Simulation summary

According to r2SCAN with HSE06 band edges, the Nb_Ti defect in pre-perovskite PbTiO3 (I4/m) has an E_CBM - E(+1/0) of 0.34 eV.

At the DFT (r2SCAN) level, N_i migration in zinc-blende GaP (F-43m) (charge state -1) shows a ΔE_m for 3D migration of 1.92 eV.

According to DFT (r2SCAN), a (011)-oriented orthorhombic Cu1 S1 Sc1 Sr1 Te2 surface (Cmcm) (terminated by Cu over Te) has a surface formation energy of 0.3 J/m^2.

At the DFT (r2SCAN) level, a (010)-oriented orthorhombic Mg1 P2 Si1 surface (Pna2_1) (terminated by P over MgSi, from the bulk band edges) shows an ionisation energy of 5.6 eV.